First-principles data

With r²SCAN, we obtain for Sn substituting for Nb (site 1 of 4) in TaNbN2 in P3m1 (25% Sn) a lattice parameter a of 2.986 angstrom, a unit-cell parameter c of 23.51 angstrom, an average distance from the dopant site to its 6 nearest neighbors of 2.722 angstrom and a ΔV_atom/V_atom of 6.812 %.

With r²SCAN, we obtain for an Al-on-Ti substitution (Al_Ti) in anti-CdI2-type dititanium oxide (substituted fraction x = 1/18) a lattice parameter a of 2.937 angstrom, a unit-cell parameter c of 4.834 angstrom, an average distance from the dopant site to its 3 nearest neighbors of 2.211 angstrom and a ΔV_atom/V_atom of -0.548 %.

Calculations on trigonal RaCoO₆At in P312 with HSE yield a lattice parameter a of 5.169 angstrom, a unit-cell parameter c of 6.047 angstrom, a mass density of 7.014 g/cm³, a mean distance to the closest neighbouring atom of 2.013 angstrom and a minimum distance between any two atoms of 1.910 angstrom.

Calculations on monoclinic Ge₇Si in P2₁/m with r²SCAN yield a lattice parameter a of 9.504 angstrom, a b of 3.976 angstrom and a unit-cell parameter c of 9.504 angstrom.

Calculations on Mo substituting for Nb in Ta6Nb2CN3 in P2/m (1 in 4) with r²SCAN yield a lattice parameter a of 5.366 angstrom, a b of 3.100 angstrom, a unit-cell parameter c of 9.707 angstrom, an average distance from the dopant site to its 3 nearest neighbors of 2.170 angstrom and a ΔV_atom/V_atom of -0.697 %.

With r²SCAN, we obtain for tetragonal Cd₆SSe₂Te₃ in P-4m2 a lattice parameter a of 4.468 angstrom and a unit-cell parameter c of 18.80 angstrom.

Calculations on Gd substituting for Y in YSi2 in P6/mmm (1 in 8) with GGA-PBEsol yield a lattice parameter a of 4.072 angstrom, a unit-cell parameter c of 3.893 angstrom, an average distance from the dopant site to its 12 nearest neighbors of 3.055 angstrom and a ΔV_atom/V_atom of 0.061 %.

Calculations on As substituting for S (site 1 of 5) in Cd2Zn5S5Te2 in R3m (1 in 15) with r²SCAN yield a lattice parameter a of 4.047 angstrom, a unit-cell parameter c of 70.38 angstrom, an average distance from the dopant site to its 4 nearest neighbors of 2.409 angstrom and a ΔV_atom/V_atom of 0.263 %.

Calculations on a Cd-on-Al substitution (Cd_Al) in a sheet of MgAl₂Se₄ (substituted fraction x = 1/8) with r²SCAN yield a lattice parameter a of 3.897 angstrom, a separation of the outermost nuclei along the surface normal of 9.765 angstrom, an average distance from the dopant site to its 4 nearest neighbors of 2.597 angstrom and a change in the in-plane area per atom of 0.438 %.

With r²SCAN, we obtain for a W-on-Al substitution (W_Al) in A15 Mo₃Al in Pm-3n (substituted fraction x = 1/8) a lattice parameter a of 4.964 angstrom, an average distance from the dopant site to its 12 nearest neighbors of 2.788 angstrom and a ΔV_atom/V_atom of 0.779 %.

Calculations on monoclinic YBiO₄ in P2/c with r²SCAN yield a lattice parameter a of 5.253 angstrom, a b of 5.510 angstrom and a unit-cell parameter c of 5.468 angstrom.

With r²SCAN, we obtain for Zn substituting for Pd (site 2 of 2) in Ti3Pd4Ag in Pmma (1 in 16) a lattice parameter a of 9.131 angstrom, a b of 5.670 angstrom, a unit-cell parameter c of 4.779 angstrom, an average distance from the dopant site to its 12 nearest neighbors of 2.795 angstrom and a ΔV_atom/V_atom of -0.057 %.

Calculations on Zn2IrPd5 in Cmmm with r²SCAN yield a lattice parameter a of 7.809 angstrom, a b of 7.727 angstrom, a unit-cell parameter c of 3.837 angstrom, a mass density of 12.27 g/cm³, a mean distance to the closest neighbouring atom of 2.709 angstrom and a mean interatomic distance between iridium and its 12 nearest neighbouring atoms of 2.728 angstrom.

With r²SCAN, we obtain for monoclinic Ga₆NP₃As₂ in Pm a lattice parameter a of 6.582 angstrom, a b of 3.806 angstrom, a unit-cell parameter c of 9.287 angstrom, a mass density of 4.819 g/cm³, a mean distance to the closest neighbouring atom of 2.239 angstrom and a β angle of the conventional unit cell of 90.31 °.

With r²SCAN, we obtain for orthorhombic TiRuSi in Pnma a lattice parameter a of 6.123 angstrom, a b of 3.975 angstrom and a unit-cell parameter c of 7.111 angstrom.

Calculations on Nb substituting for Mo (site 2 of 4) in TaMo15 in Pm-3m (1 in 30) with r²SCAN yield a lattice parameter a of 6.326 angstrom, an average distance from the dopant site to its 8 nearest neighbors of 2.755 angstrom and a ΔV_atom/V_atom of 0.386 %.

Calculations on rhombohedral In₂Ga₂N₃As in R3m with r²SCAN yield a lattice parameter a of 3.555 angstrom and a unit-cell parameter c of 35.25 angstrom.

Calculations on Ba substituting for La (16-fold site) in La2Pd5Zn2 in P4/mmm (1 in 8) with r²SCAN yield a lattice parameter a of 4.286 angstrom, a unit-cell parameter c of 9.349 angstrom, an average distance from the dopant site to its 16 nearest neighbors of 3.356 angstrom and a ΔV_atom/V_atom of 1.024 %.

Calculations on Pd substituting for Ni (site 1 of 4) in IrPt4Ni7 in P-3m1 (3.57% Pd) with GGA-PBEsol yield a lattice parameter a of 2.650 angstrom, a unit-cell parameter c of 24.92 angstrom, an average distance from the dopant site to its 12 nearest neighbors of 2.668 angstrom and a ΔV_atom/V_atom of 0.645 %.

Calculations on trigonal In₅AlN₂As₄ in P3m1 with r²SCAN yield a lattice parameter a of 3.999 angstrom and a unit-cell parameter c of 19.78 angstrom.

With r2SCAN+D3(BJ), we obtain for an As-on-S substitution (As_S) in trigonal W₂SSeTe₂ in P3m1 (substituted fraction x = 1/4) a lattice parameter a of 3.393 angstrom, a unit-cell parameter c of 13.31 angstrom, an average distance from the dopant site to its 3 nearest neighbors of 2.549 angstrom and a ΔV_atom/V_atom of 0.031 %.

Calculations on a Ni-on-Rh substitution (Ni_Rh) in cubic RuRhAl₂ in Fm-3m (substituted fraction x = 1/8) with r²SCAN yield a lattice parameter a of 5.939 angstrom, an average distance from the dopant site to its 8 nearest neighbors of 2.573 angstrom and a ΔV_atom/V_atom of -0.643 %.

With HSE, we obtain for orthorhombic Cd₃Se₂Te in Fdd2 a lattice parameter a of 8.888 angstrom, a b of 26.66 angstrom, a unit-cell parameter c of 12.55 angstrom, a mass density of 5.563 g/cm³, a mean distance to the closest neighbouring atom of 2.690 angstrom and a minimum distance between any two atoms of 2.657 angstrom.

With GGA-PBEsol, we obtain for α-NiS in P63/mmc (under -1.5% of biaxial strain in the (0001) plane) a lattice parameter a of 3.355 angstrom and a unit-cell parameter c of 5.154 angstrom. Experiment gives unstrained NiS (β, B8, P63/mmc) a = 3.42, c = 5.3 Å.